DFT results

We ran LAK on A15 Mo<sub>3</sub>Sn and found that its calculated band gap is 0.00 eV.
When ordered Si<sub>0.375</sub>Ge<sub>0.625</sub> in R3m (+1.5% biaxial strain in the (0001) plane) is calculated with MACE-MPA-0 (machine-learned potential), the energy relative to the unstrained cell is 5.219 meV/atom and the mean in-plane stress, positive in tension is 2.442 GPa.
We ran rVV10 on C4H8N12S6 in P21/c and found that its density is 1.847 g/cm³, its mean distance to the nearest neighbour is 1.297 Å, its lattice constant a is 9.192 Å, its lattice constant b is 8.887 Å, its lattice constant c is 11.94 Å and its β of the conventional cell is 129.8 °.
We ran WC on AgSi<sub>2</sub>As<sub>3</sub> in Cc (remark: doubtful: the gap is so narrow that the bands may be crossed or inverted) and found that its calculated smallest direct gap is 0.159 eV.